- Al₂GeO₆Zn (R3, #146): r2SCAN meta-GGA conduction-band effective mass 0.36 m_e
- khatyrkite (Al₂Cu): r2SCAN meta-GGA ρ 4.52 g cm⁻³, decomposition energy ΔE_d (compound minus competing phases) 52 meV per atom, cohesive energy 3.85 eV per atom, DOS(E_F) 0.32 per eV per atom; vs observed: density 4.357 g/cm³ (C16)
- intermetallic FeCuBe₂ (P4/mmm, #123), spin polarization neglected: r2SCAN meta-GGA formation energy 0.04 eV per atom
- alpha-Ni₂P₂Th: r2SCAN meta-GGA net spin moment 0.00 μB per atom